r2SCAN with HSE06 band edges run on Ti3W(PO4)6 (R3, no. 146), Ti-on-W antisite finished: E(−2/−1) - E_VBM = 1.38 eV, E_CBM - E(−2/−1) = 2.55 eV
HSE06 run on CuAu-ordered copper aluminum disulfide, Mg on the Cu site (remark: further charges may be stable) finished: E(−1/+1) - E_VBM = 2.64 eV, E_CBM - E(−1/+1) = 0.12 eV
r2SCAN with HSE06 band edges run on SrZr(PO4)2 (P-1, no. 2), Li on the Sr site, defect formation energy minimized over growth conditions (remark: further charges may be stable) finished: formation energy (EF = Eg/2) = 0.91 eV
r²SCAN run on (100)-oriented TiMo5Si2 surface (P-4m2, no. 115), top layer half a layer of Mo, then TiMoSi and, on the other side, top layer half a layer of Mo, then Mo2Si finished: mean surface energy γ = 2.85 J m-2, mean surface stress (fxx + fyy)/2 (tension positive) = 2.3 N/m
r²SCAN run on (110)-oriented Y2MoO6 surface (P42/mnm, no. 136), top layer O, then 2 O finished: outward relaxation of surface O atoms relative to the slab center = -0.02 Å
r2SCAN+rVV10 run on (103)-oriented anti-Ruddlesden-Popper Ba4Sb2O surface (I4/mmm, no. 139), top layer half a layer of Ba, then Sb, from the bulk band edges finished: conduction band minimum below the vacuum level = 1.09 eV
r2SCAN+rVV10 with HSE06 band edges run on BeCdSn2As4 (I-4, no. 82), O on the As site finished: N_unpaired (q = +1) = 0.00, N_unpaired (q = 0) = 1, N_unpaired (q = -1) = 0.00
r2SCAN+U run on (010)-oriented double perovskite Ca2CoWO6 surface, top layer O, then O finished: magnetic moment within the atomic spheres of the uppermost Co atoms = 2.47 μ_B
DD-RSH-CAM run on BaPdTeO6 (P312, no. 149), K on the Ba site (remark: further charges may be stable) finished: E(−1/0) - E_VBM = 1.43 eV, E_CBM - E(−1/0) = 3.49 eV
r2SCAN+rVV10 with HSE06 band edges run on vanadium pentoxide (C2/m, no. 12), F on the O site, Wyckoff position 4i (0.15, 0, 0.48), chemical potentials set by the decomposition products (remark: further charges may be stable) finished: formation energy (EF = Eg/2) = -0.43 eV
r2SCAN+rVV10 run on DyErGeCl2 (P3m1) (remark: 4f levels left out) finished: calculated electronic band gap of a single layer = 0.27 eV, calculated minimum direct band gap of the monolayer = 0.74 eV
r²SCAN run on TiSi2 (Fddd), Mg migration by the vacancy mechanism, C54, on Ti's site, paired with a vacancy of Ti (remark: 1 of the search's elastic bands or relaxations gave no result, which could hide a lower path) finished: 3D migration barrier = 4.07 eV, peak energy of the highest guest-atom jump = 2.85 eV
r²SCAN run on (001)-oriented CaGe(PO4)2 surface (C2/m, no. 12), top layer half a layer of Ca, then O, from the bulk band edges finished: conduction band minimum below the vacuum level = 0.16 eV
HSE06 run on monoclinic hafnium oxide, Al on the Hf site complexed with the Cu interstitial finished: metastable E(−1/0) - E_VBM = 5.65 eV, metastable E_CBM - E(−1/0) = 0.04 eV, metastable E(−2/−1) - E_VBM = 4.87 eV, metastable E_CBM - E(−2/−1) = 0.81 eV
r2SCAN with HSE06 band edges run on SiN2 (Pa-3, no. 205), O on the N site finished: PL band width W(300 K) for electron capture by the 0 state = 0.81 eV
r²SCAN run on SrNi2P4 (Fddd), (010) surface, ending in 2 P over SrNi2 finished: surface energy = 1.03 J m-2
HSE06 run on (001)-oriented GeSb4S7 surface (P21/m, no. 11), top layer S, then Ge, from the bulk band edges finished: conduction band minimum below the vacuum level = 4.23 eV
r²SCAN run on (010)-oriented LaAuO3 surface (Pbcm, no. 57), top layer LaO2, then Au, from the bulk band edges finished: conduction band minimum below the vacuum level = 3.07 eV
r2SCAN with HSE06 band edges run on ordered Ba0.5Sr0.5AgTeF (P4mm, no. 99), vacancy on the Ba sublattice, defect formation energy minimized over growth conditions (remark: further charges may be stable) finished: defect formation energy of the -2 charge state for EF at the valence band edge = 2.14 eV
r2SCAN+rVV10 with HSE06 band edges run on BiSb3Te6 (R-3m, no. 166), N on the Te site, lattice site 18h, frac. coords 0.16 0.84 0.12, in the growth limit where the defect forms most readily finished: formation energy (EF = Eg/2) = 2.82 eV
HSE06 run on zircon-type hafnium silicate (I41/amd, no. 141), interstitial Fe diffusion, charge state +3, unpaired electrons: 5 finished: barrier to migration in the [0 0 1] direction = 0.41 eV
r2SCAN with HSE06 band edges run on Ca4Ta2O9 (P21/c), Li on Ca's site, site 4e at 0.38 0.02 0.07 (remark: further charges may be stable) finished: zero-phonon line energy E_ZPL for capture of an electron by the defect with charge 0 = 4.32 eV, lattice reorganization energy λ (e⁻ capture, initial q = 0) = 1.52 eV, average phonon energy ⟨ħω⟩ for electron trapping at a defect of charge 0 = 55 meV, S (Huang–Rhys, lower bound) for e⁻ capture at q = 0 = 27.9, classical NMP barrier (e⁻ capture, initial charge state 0) = 1.29 eV, free-to-bound emission peak (radiative electron capture, initial q = 0) = 2.80 eV
r2SCAN+rVV10 run on rock-salt PbTe (Fm-3m), neutral Te vacancy, Te-rich finished: defect formation enthalpy ΔHf = 2.41 eV
r²SCAN run on rock-salt CaO (Fm-3m), (110) surface, ending in half a plane of CaO over CaO finished: energy separation of unfilled surface states below the conduction-band bottom = 0.73 eV, direction-averaged surface stress (tensile positive) = 0.7 N/m
HSE06 run on (01-12)-oriented Ba2LaFe3O9 surface (P-3m1, no. 164), top layer half a layer of O, then BaFeO and 2 O, from the bulk band edges finished: ionization potential = 5.94 eV
HSE06 run on (0001)-oriented ordered In0.5Al0.5WO4 surface (P-3m1, no. 164), top layer half a layer of In, then O, from the bulk band edges finished: ionization potential = 6.92 eV
r2SCAN with HSE06 band edges run on Tb3CuSnS7 (P63, no. 173), Nd on the Tb site, defect formation energy minimized over growth conditions (remark: further charges may be stable) finished: defect formation energy of the +2 charge state for EF at the valence band edge = 0.49 eV, defect formation energy of the +1 charge state for EF at the valence band edge = -0.16 eV, defect formation energy of the 0 charge state for EF at the valence band edge = 0.01 eV
HSE06 run on zinc-blende InP (F-43m), O on P's site next to Sn on In's site finished: net magnetic moment of the defect with charge +2 = 0 μ_B, net magnetic moment of the defect with charge 0 = 0 μ_B
r²SCAN run on SrPtIn2 (Cmcm, no. 63), neutral vacancy on the Pt sublattice, Pt-rich growth conditions finished: unrelaxed defect formation energy = 2.26 eV, total magnetic moment change ΔM = 0.0 μ_B
r2SCAN+rVV10 run on (001)-oriented In2AlSb3 surface (I-4m2, no. 119), top layer half a layer of In, then Sb and Al, from the bulk band edges finished: conduction band minimum below the vacuum level = 3.84 eV
r2SCAN with HSE06 band edges run on silver gallium sulfide (Pna21, no. 33), interstitial S, defect formation energy minimized over growth conditions finished: formation energy (EF = Eg/2) = 1.51 eV
HSE06 run on Zn3BeSe4 (I-42m), (102) surface, ending in Se over Zn3BeSe2, from the bulk band edges finished: conduction band minimum below the vacuum level = 3.35 eV